BaSrMo2O8 (space group Pm), +1.6% biaxial strain in the (100) plane; N12; E(ε) − E(0): 1.018 meV per atom; avg. in-plane stress (+ = tension): 0.779 GPa
rhombohedral NiSnF6 (space group R-3, #148); WC+U; total magnetic moment per atom: 0.25 μ_B/atom